According to DFT (r2SCAN), Ca2O2Cl3 in C2/m (-1% uniaxial deformation along [100]) has a lowest q = 0 optical phonon frequency ν_opt (minus sign if imaginary) of 94.71 cm^-1.
At the SevenNet-l3i5 (machine-learned potential) level, Ba2TiS2Te2 in I4/mmm shows a formation energy from the elements of -1.64 eV atom⁻¹.